First-principles data

crystal	system	theory	remark	reaction energy with each species adsorbed separately [eV]
reaction Ru(EtCp)(dmpd)* → Ru(CH3C(CH2)CHC(CH2)CH2)(EtCp)* + H* on Ru(10-15)	dmpd: 2,4-dimethylpentadienyl	RPBE//rev-vdW-DF2	this method puts whole depositions too far uphill	-0.56